Calculated properties

crystal  system  method  remark  work function with the adsorbate [eV]
O-covered Mo(110) (0.50 ML, threefold sites, 2×1)  intact adsorbed GaMe3, surface coverage 0.89 nm⁻²  r²SCAN on r²SCAN+rVV10 geometries  at best metastable, as a reacted form is lower  4.72
0.25 ML O(hcp)/Ru(0001)-(2×2)  intact adsorbed H2S, surface coverage 0.99 nm⁻²  r²SCAN on r²SCAN+rVV10 geometries  -  4.66